Simulation summary

Formula; Case; Functional; Remark; lg D_defect (D in cm²/s, 300 °C, along [-110])
Al adatom on Al/Sc-terminated C15 Al2Sc(110); bulk-terminated, minimum-surface-energy termination; RPBE + transition-state theory with r2SCAN vibrations; "the same calculation in r2SCAN missed its lab check on pure metals' adatoms; uses lower magnetic states in which it wasn't relaxed; this ideal face wouldn't be stable in equilibrium"; -15.1